{"compound": "gallium vacancy near the heterointerface of pseudomorphic Al₀.₂₅Ga₀.₇₅N grown on GaN(0001)", "system": "3.6 Å into the GaN from interface 1, the Ga face, (0001), of GaN against Al0.25Ga0.75N, at a site bonded to 4 N", "method": "DFT-HSE06", "remark": "one site in one model; this method missed its lab check", "A_iso(14N) of the atom with the highest spin population, q = -1 [MHz]": 18.8}
{"compound": "interstitial-type N defect near the boundary of non-crystalline Al₂O₃ on non-crystalline InGaZnO₄", "system": "1.1 Å into the amorphous InGaZnO4 from interface 1, bonded to 1 Ga + 2 O at charge +3, bonded to 1 Al + 1 Ga + 1 O + 1 Zn at charge -1", "method": "DFT-HSE06", "remark": "one site in one model; this method missed its lab check", "A_iso(14N) of the atom with the highest spin population, q = +2 [MHz]": 15.5}
{"compound": "an N dangling bond (backed by two Ga and one Al) with added F near the interface of Si3N4 on the polar faces of Al0.25Ga0.75N", "system": "1.0 Å into the Al0.25Ga0.75N from interface 2, the N face, (000-1), of Al0.25Ga0.75N against Si3N4", "method": "DFT-HSE06", "remark": "one site in one model; the passivant doesn't stay bonded at the defect; the defect moves or rebonds away from this site; its depth differs with its charge; this method missed its lab check", "A_iso(14N) of the atom with the highest spin population, q = -1 [MHz]": 28.0}
{"compound": "nitrogen substituting for oxygen near the interface of amorphous Al₂O₃ on amorphous In₃GaZn₂O₈", "system": "5.3 Å into the amorphous Al2O3 from interface 1, at a site bonded to 4 Al", "method": "DFT-HSE06", "remark": "one site in one model; this method missed its lab check", "A_iso(14N) of the atom with the highest spin population, q = 0 [MHz]": 24.5}
{"compound": "O vacancy with added NH near the interface of SiO2 on the polar faces of 4H-SiC (model 3)", "system": "0.8 Å into the amorphous SiO2 from interface 1, the Si face, (0001), of 4H-SiC against SiO2", "method": "DFT-HSE06", "remark": "one site in one model; the passivant doesn't stay bonded at the defect; its rebonding leaves an atom further out short of a bond; this method missed its lab check", "A_iso(14N) of the atom with the highest spin population, q = +1 [MHz]": 22.6}
{"compound": "N on O's site with added H near the interface of amorphous HfO2 on amorphous InGa3Zn2O8", "system": "0.6 Å into the amorphous InGa3Zn2O8 from interface 1", "method": "DFT-HSE06", "remark": "one site in one model; the passivant doesn't stay bonded at the defect; this method missed its lab check", "A_iso(14N) of the atom with the highest spin population, q = +1 [MHz]": 26.5}
{"compound": "gallium vacancy near the heterointerface of pseudomorphic Al₀.₅Ga₀.₅N grown on GaN(0001)", "system": "3.5 Å into the Al0.5Ga0.5N from interface 2, the N face, (000-1), of GaN against Al0.5Ga0.5N, at a site bonded to 4 N", "method": "DFT-HSE06", "remark": "one site in one model; the defect moves or rebonds away from this site; this method missed its lab check", "A_iso(14N) of the atom with the highest spin population, q = +4 [MHz]": 28.2}
{"compound": "near-interface Ga vacancy, SiO₂ on the polar faces of Al₀.₂₅Ga₀.₇₅N", "system": "3.9 Å into the Al0.25Ga0.75N from interface 2, the N face, (000-1), of Al0.25Ga0.75N against SiO2, at a site bonded to 4 N", "method": "DFT-HSE06", "remark": "one site in one model; this method missed its lab check", "A_iso(14N) of the atom with the highest spin population, q = -2 [MHz]": 36.8}
{"compound": "aluminum vacancy near the Al₂O₃/Al₀.₂₅Ga₀.₇₅N(0001) interface", "system": "4.1 Å into the Al0.25Ga0.75N from interface 2, the N face, (000-1), of Al0.25Ga0.75N against Al2O3, at a site bonded to 4 N", "method": "DFT-HSE06", "remark": "one site in one model; this method missed its lab check", "A_iso(14N) of the atom with the highest spin population, q = 0 [MHz]": 12.4}
{"compound": "N on O's site near the interface of amorphous HfO2 on amorphous InGaZn4O7", "system": "0.2 Å into the amorphous InGaZn4O7 from interface 2, at a site bonded to 2 Hf + 1 Zn", "method": "DFT-HSE06", "remark": "one site in one model; this method missed its lab check", "A_iso(14N) of the atom with the highest spin population, q = +2 [MHz]": 29.3}